Q: What does HISS+SOC give for the (010) surface plane of FHfS2Tl (space group #11) (12.7 Å thick film)?
A: The computed band gap is 2.50 eV.